Calculated properties

r²SCAN+D3(BJ) predicts that a sheet of Ta3WSe8 (space group Cm) (2 layers thick) has a density of electronic states g(E) within roughly 0.2 eV on either side of the Fermi level of 0.429 states/eV per atom. BEEF-vdW predicts that UAs2 (uranium diarsenide) (space group P4/nmm) has a density of electronic states g(E) within roughly 0.2 eV on either side of the Fermi level of 1.595 states/eV per atom, a spin polarization near EF of 74.48 % and a highest spin moment of any atom of 1.556 Bohr magnetons. When it is measured, the ordered moment is 1.61 μB (for U, neutron diffraction). r2SCAN predicts that a (10-10)-oriented surface of kotulskite (palladium monotelluride) (space group P63/mmc) (10.8 Å thick film) has a density of electronic states g(E) within roughly 0.2 eV on either side of the Fermi level of 0.456 states/eV per atom. PBEsol gives a (110)-oriented surface of ordered Hf0.5Zr0.5Ag (space group P4mm) (7.3 Å thick film) a density of electronic states g(E) within roughly 0.2 eV on either side of the Fermi level of 0.868 states/eV per atom. r2SCAN predicts that a (101)-oriented surface of Nb4CoAs (space group P4/mcc) (7.8 Å thick film) has a density of electronic states g(E) within roughly 0.2 eV on either side of the Fermi level of 0.838 states/eV per atom. HSE12s predicts that YRh2PdGa4 (space group R-3m) has a density of electronic states g(E) within roughly 0.2 eV on either side of the Fermi level of 0.361 states/eV per atom. LDA gives a (010)-oriented surface of VNiGe (space group P21/m) (6.1 Å thick film) a density of electronic states g(E) within roughly 0.2 eV on either side of the Fermi level of 0.978 states/eV per atom. r2SCAN gives a (100)-oriented surface of MoCr4 (space group I4/m) (6.5 Å thick film) a density of electronic states g(E) within roughly 0.2 eV on either side of the Fermi level of 1.141 states/eV per atom. r2SCAN gives the (100) surface of GaSb (space group I-4m2) (13.6 Å film) a density of electronic states g(E) within roughly 0.2 eV on either side of the Fermi level of 0.422 states/eV per atom. PBEsol gives a (11-20)-oriented surface of CuO2Br (space group R-3m) (9.4 Å thick film) a density of electronic states g(E) within roughly 0.2 eV on either side of the Fermi level of 0.759 states/eV per atom, a spin polarization near EF of -1.08 % and a highest spin moment of any atom of 0.220 Bohr magnetons. HSEsol gives a (100)-oriented surface of TaNb2Ge2 (space group P4/mbm) (6.8 Å thick film) a density of electronic states g(E) within roughly 0.2 eV on either side of the Fermi level of 0.639 states/eV per atom. HSE06 predicts that Co5Pd3 (space group P3m1) (remark: doubtful: the run may have ended in a false, metastable or unconverged electronic or spin state) has a density of electronic states g(E) within roughly 0.2 eV on either side of the Fermi level of 0.301 states/eV per atom, a spin polarization near EF of -24.87 % and a highest spin moment of any atom of 2.249 Bohr magnetons. LDA predicts that a (0001)-oriented surface of Ni3Ge2 (space group R-3m) (6.1 Å thick film) has a density of electronic states g(E) within roughly 0.2 eV on either side of the Fermi level of 0.666 states/eV per atom. r2SCAN gives a (110)-oriented surface of ScAgCuIn (space group F-43m) (6.9 Å thick film) a density of electronic states g(E) within roughly 0.2 eV on either side of the Fermi level of 0.637 states/eV per atom. optB86b-vdW predicts that a (110)-oriented surface of Pd5Te (space group C2/m) (9.2 Å thick film) has a density of electronic states g(E) within roughly 0.2 eV on either side of the Fermi level of 0.697 states/eV per atom. r2SCAN predicts that a (010)-oriented surface of Nb2Co3Cu (space group Ama2) (12.3 Å thick film) has a density of electronic states g(E) within roughly 0.2 eV on either side of the Fermi level of 0.782 states/eV per atom, a spin polarization near EF of -5.85 % and a highest spin moment of any atom of 2.001 Bohr magnetons. LDA predicts that a (010)-oriented surface of MgZr3Pt2PdAl2 (space group Amm2) (18.6 Å thick film) has a density of electronic states g(E) within roughly 0.2 eV on either side of the Fermi level of 0.722 states/eV per atom. HSE06 predicts that a (100)-oriented surface of NiAlNO (space group P4/nmm) (7.1 Å thick film) has a density of electronic states g(E) within roughly 0.2 eV on either side of the Fermi level of 0.205 states/eV per atom. r2SCAN predicts that a (110)-oriented surface of Ta4Mo5 (space group I4/mmm) (6.8 Å thick film) has a density of electronic states g(E) within roughly 0.2 eV on either side of the Fermi level of 1.044 states/eV per atom. HSE06 predicts that a (001)-oriented surface of V4W5 (space group C2/m) (19.5 Å thick film) has a density of electronic states g(E) within roughly 0.2 eV on either side of the Fermi level of 0.569 states/eV per atom. PBEsol gives a (100)-oriented surface of Ta2Nb4CN5 (space group C2/m) (16.9 Å thick film) a density of electronic states g(E) within roughly 0.2 eV on either side of the Fermi level of 0.322 states/eV per atom. LDA predicts that HfPd2Si2 (space group I4/mmm) has a density of electronic states g(E) within roughly 0.2 eV on either side of the Fermi level of 0.504 states/eV per atom. r²SCAN+SOC gives a (100)-oriented surface of LaZnRhGe2 (space group I-4m2) (4.2 Å thick film) (remark: doubtful) a density of electronic states g(E) within roughly 0.2 eV on either side of the Fermi level of 0.671 states/eV per atom. r²SCAN+SOC gives a (110)-oriented surface of ordered W0.625Mo0.375 (space group P4/mmm) (11.1 Å thick film) (remark: doubtful) a density of electronic states g(E) within roughly 0.2 eV on either side of the Fermi level of 0.686 states/eV per atom. PBEsol gives a (010)-oriented surface of FeSb2 (iron diantimonide) (space group Pnnm) (9.7 Å thick film) a density of electronic states g(E) within roughly 0.2 eV on either side of the Fermi level of 0.745 states/eV per atom, a spin polarization near EF of -5.69 % and a highest spin moment of any atom of 1.780 Bohr magnetons. optB86b-vdW gives a (110)-oriented surface of TiW2Mn (space group F-43m) (8.6 Å thick film) a density of electronic states g(E) within roughly 0.2 eV on either side of the Fermi level of 0.950 states/eV per atom, a spin polarization near EF of -10.75 % and a highest spin moment of any atom of 1.910 Bohr magnetons. r2SCAN predicts that a (010)-oriented surface of CrNiP (space group Pnma) (3.5 Å thick film) (remark: not the ground state) has a density of electronic states g(E) within roughly 0.2 eV on either side of the Fermi level of 0.542 states/eV per atom, a spin polarization near EF of 44.76 % and a highest spin moment of any atom of 3.576 Bohr magnetons. r2SCAN gives a (100) film of SrPd2P4 (about 10 Å thick (on the ordered crystal's own axes)) a density of electronic states g(E) within roughly 0.2 eV on either side of the Fermi level of 0.157 states/eV per atom. SG4 predicts that a (10-11)-oriented surface of ScTi3In3 (space group P63/m) (7.8 Å thick film) has a density of electronic states g(E) within roughly 0.2 eV on either side of the Fermi level of 1.177 states/eV per atom. r2SCAN predicts that the (110) surface of FeRh2Al3 (space group P4/mmm) (8.3 Å film) has a density of electronic states g(E) within roughly 0.2 eV on either side of the Fermi level of 0.541 states/eV per atom, a spin polarization near EF of -30.49 % and a highest spin moment of any atom of 2.468 Bohr magnetons. PBEsol gives a (11-20)-oriented surface of Ti2CAs (space group R-3m) (9.5 Å thick film) a density of electronic states g(E) within roughly 0.2 eV on either side of the Fermi level of 0.554 states/eV per atom. HISS+SOC gives a (110)-oriented surface of TiIrCuAl (space group F-43m) (8.5 Å thick film) a density of electronic states g(E) within roughly 0.2 eV on either side of the Fermi level of 0.462 states/eV per atom.